Simulation summary

Formula  Symmetry  Functional  Remark  Result
Al5 Co10 Ga4 Mn1  I4/m  r2SCAN  the magnetic order is undecided  maximum local moment m_max 3.35 μB; μ_0M_s 0.29 T; abs(P(E_F)) 43 %; ferromagnetic stabilization energy relative to the lowest competing magnetic order 1 meV per magnetic atom
Co1 Nb1 P1  Pnma  r2SCAN  -  maximum local moment m_max 0.74 μB; μ_0M_s 0.23 T; abs(P(E_F)) 17 %; ferromagnetic stabilization energy relative to the lowest competing magnetic order 19 meV per magnetic atom
Cd1 Hg5 Nb3 Ta18 Ti3  Cm  r2SCAN  -  maximum local moment m_max 0.86 μB; μ_0M_s 0.00 T; abs(P(E_F)) 0.00 %; ferromagnetic stabilization energy relative to the lowest competing magnetic order -7 meV per magnetic atom
C1 La47 Ni15 Zn1  Cm  r2SCAN  the magnetic order is undecided  maximum local moment m_max 0.07 μB; μ_0M_s 0.01 T; abs(P(E_F)) 2 %
double perovskite La₂ZnRhO₆  -  r2SCAN  the magnetic order is undecided  maximum local moment m_max 0.52 μB; μ_0M_s 0.09 T; ferromagnetic stabilization energy relative to the lowest competing magnetic order 1 meV per magnetic atom
Co2 Ir1 Pd6 Pt1  P4/mmm  r2SCAN  -  maximum local moment m_max 2.28 μB; μ_0M_s 0.62 T; abs(P(E_F)) 58 %; ferromagnetic stabilization energy relative to the lowest competing magnetic order 15 meV per magnetic atom
Fe6 N1 Sn2  I4/mmm  r2SCAN  -  maximum local moment m_max 2.73 μB; μ_0M_s 0.00 T; abs(P(E_F)) 0.00 %; ferromagnetic stabilization energy relative to the lowest competing magnetic order -83 meV per magnetic atom
Al1 Ca2 Ni1 O5  Ima2  r2SCAN  -  maximum local moment m_max 1.01 μB; μ_0M_s 0.11 T; abs(P(E_F)) 100 %; ferromagnetic stabilization energy relative to the lowest competing magnetic order 14 meV per magnetic atom
Ca1 Cu1 F1 O4 V1  C2/c  r2SCAN  -  maximum local moment m_max 0.71 μB; μ_0M_s 0.00 T; ferromagnetic stabilization energy relative to the lowest competing magnetic order -20 meV per magnetic atom
Ag8 Hg3 Se8 Sn4 Tc1 Te8  C2  r2SCAN+rVV10  -  maximum local moment m_max 3.04 μB; μ_0M_s 0.00 T; ferromagnetic stabilization energy relative to the lowest competing magnetic order -80 meV per magnetic atom
Cs4 N12 Zr9  P-3m1  r2SCAN+rVV10  the magnetic order is undecided  maximum local moment m_max 0.03 μB; μ_0M_s 0.01 T; abs(P(E_F)) 2 %
Fe5Te4  I4/m  r2SCAN  -  maximum local moment m_max 2.93 μB; μ_0M_s 0.00 T; abs(P(E_F)) 0.00 %; ferromagnetic stabilization energy relative to the lowest competing magnetic order -9 meV per magnetic atom
Ag1 Nb3  Pm-3n  r2SCAN  the magnetic order is undecided  maximum local moment m_max 0.14 μB; μ_0M_s 0.12 T; abs(P(E_F)) 11 %; ferromagnetic stabilization energy relative to the lowest competing magnetic order 3.2 meV per magnetic atom
Mg1 Mo6 S8  P1  r2SCAN  the magnetic order is undecided  maximum local moment m_max 0.19 μB; μ_0M_s 0.00 T; abs(P(E_F)) 0.00 %; ferromagnetic stabilization energy relative to the lowest competing magnetic order -1 meV per magnetic atom
Mn6VSi11O30  P-1  r2SCAN+U  the magnetic order is undecided  maximum local moment m_max 4.20 μB; μ_0M_s 0.27 T; ferromagnetic stabilization energy relative to the lowest competing magnetic order -1 meV per magnetic atom
Ni1 S4 Ti2  C2/m  r2SCAN  -  maximum local moment m_max 0.85 μB; μ_0M_s 0.02 T; abs(P(E_F)) 55 %
Ba3C11O2  C2/m  r2SCAN  the magnetic order is undecided  maximum local moment m_max 0.02 μB; μ_0M_s 0.02 T; abs(P(E_F)) 12 %
FeCo2Zn  Fm-3m  r2SCAN  -  maximum local moment m_max 2.89 μB; μ_0M_s 1.42 T; abs(P(E_F)) 65 %; ferromagnetic stabilization energy relative to the lowest competing magnetic order 106 meV per magnetic atom
Bi3 Ti2 Zn1  P-4m2  r2SCAN  -  maximum local moment m_max 0.55 μB; μ_0M_s 0.00 T; abs(P(E_F)) 0.00 %; ferromagnetic stabilization energy relative to the lowest competing magnetic order -9 meV per magnetic atom
Co1 Fe1 Si2  Fm-3m  r2SCAN  -  maximum local moment m_max 0.89 μB; μ_0M_s 0.34 T; abs(P(E_F)) 68 %; ferromagnetic stabilization energy relative to the lowest competing magnetic order 16 meV per magnetic atom
Ni6 Os1 Pt8 Zn1  I4/mmm  r2SCAN  -  maximum local moment m_max 0.86 μB; μ_0M_s 0.38 T; abs(P(E_F)) 41 %; ferromagnetic stabilization energy relative to the lowest competing magnetic order 27 meV per magnetic atom
Co1 Ga2 K1  Cmme  r2SCAN  -  maximum local moment m_max 1.25 μB; μ_0M_s 0.00 T; abs(P(E_F)) 0.00 %; ferromagnetic stabilization energy relative to the lowest competing magnetic order -27 meV per magnetic atom
NiPt3  R-3m  r2SCAN  the magnetic order is undecided  maximum local moment m_max 1.12 μB; μ_0M_s 0.34 T; abs(P(E_F)) 19 %; ferromagnetic stabilization energy relative to the lowest competing magnetic order 2 meV per magnetic atom